Computed values

gas-phase reaction InF3(py) → InF3 + pyridine, py: pyridine | a collision-limit estimate on PBE0-D3(BJ) (remark: not checked against measurements) | log10 of an upper bound on the high-pressure rate constant in s⁻¹ (200 °C): 0.5 | log10 of an upper bound on the high-pressure rate constant in s⁻¹ (300 °C): 3.4 | log10 of an upper bound on the high-pressure rate constant in s⁻¹ (400 °C): 5.4
ferroelectric orthorhombic (Pca2_1) HfO₂ with 1.56% uncompensated oxygen vacancies (per O site), (001)-oriented layer strained +2% along both in-plane axes, Hf₃₂O₆₃ cell | r²SCAN+rVV10 | effective coordination number of Hf: 6.6 | mean bond length of Hf: 2.143 Å | effective coordination number of O: 3.4 | mean bond length of O: 2.143 Å
amorphous oxide with a metal composition of In:Ga:Zn = 2:2:1, O atom (bonded to 1 In, 1 Ga and 1 Zn; 3.80 Å from the defect) at interstitial H (charge -1; as a hydroxyl; nearest metals Ga at 2.4 Å, In at 2.6 Å, In at 2.6 Å, In at 2.6 Å and In at 2.9 Å) | r²SCAN (remark: such values missed their lab check; a learned potential made the glass; it may ionize in a larger cell; metals trap two of the electrons, and in HSE06 such forms are almost never as stable as charge +1) | quadrupole coupling C_Q of ¹⁷O: 5.97 MHz | field-gradient asymmetry η: 0.28
gas-phase dissociation TiMeF⁻ → TiMe + F⁻ | ωB97M-V//ωB97X-D3(BJ) (remark: not checked against measurements) | dissociation energy at 0 K: 3.78 eV
wurtzite Al₀.₆₇Sc₀.₃₃N alloyed with Ga at 8.33% of the cation sites, (0001) thin film, -3% epitaxial strain, one Al₂₈Sc₁₆Ga₄N₄₈ SQS supercell, lowest unconstrained path found for ferroelectric switching of 48 f.u. | r²SCAN+rVV10 | volume per cation site (at the transition state): 23.24 Å³ | c/a ratio (at the transition state): 1.688 | calculated band gap (at the transition state): 3.47 eV
amorphous In-Ga-O with In:Ga = 3:1, O atom (of a hydroxyl; neighbours In at 2.18 Å (which has 5 O), In at 2.25 Å (5 O), In at 2.29 Å (6 O); H at 1.007 Å; 1.01 Å from the defect) at interstitial H (charge +1; as a hydroxyl; nearest metals In at 2.5 Å, In at 2.7 Å, In at 2.7 Å, Ga at 2.8 Å and Ga at 2.9 Å) | r²SCAN ΔSCF (remark: a learned potential made the glass; includes a lasting rearrangement of the glass; without the cell's charged background, about 0.2 eV higher per unit of positive charge) | core-level O 1s binding-energy shift (relative to its element's mean in the defect-free film): 1.72 eV
sigma 13 symmetric [1̄11] tilt grain boundary on the (431) plane of face-centred cubic Au | PBEsol + Landauer transport (remark: the same calculation in r2SCAN missed its lab check) | specific resistance: 0.175 fΩ m² | mean electron reflection probability: 13.4 % | Landauer conductance per area: 0.7676 ×10¹⁵ S/m²
bare zinc-blende ZnS(110), recoil ejection of S from the surface, kick along the outward normal to the S atom, which has 3 S-Zn bonds to the surface and lies 0.01 Å below the highest atom, 1.22 nm² cell at 0 K, one trajectory after a recoil of 7.819 eV | r²SCAN molecular dynamics | gain in potential energy (at 105.14 fs): 6.70 eV